crystal  symmetry  system  functional  result
CuNi₃O₆ (copper nickel oxide)  Cmmm  -  r2SCAN+DMFT at 600 K, paramagnetic  instantaneous local moment from dynamical mean-field theory 1.32 μB; charge gap of the paramagnetic DMFT solution 0.0 eV
MoMn₄C₂ (molybdenum manganese carbide)  C2/c  double counting: fixed, bands: r2scan, kelvin: 600  r2SCAN+DMFT at 600 K with a fixed double counting, paramagnetic  instantaneous local moment from dynamical mean-field theory 2.66 μB